{"formula": "MnP-type WP", "sg": "Pnma", "case": "(001) surface, ending in P over W", "xc": "r²SCAN", "workfunction [eV]": 4.9}